First-principles data

Within GAM, HfIr (P4/mmm) is found to have a bulk modulus of 196 GPa. rhombohedral Sr₃Bi₂S₄Te₂ (#166) was studied in r2SCAN+D3(BJ), where its bulk modulus equals 38 GPa.